Calculated properties

formula	space group	functional	theoretical E_g [eV]
La2AcNi6B6C3	I4/mmm	r2SCAN meta-GGA	0.0
Si18S35	P1	HSE06 hybrid DFT	3.1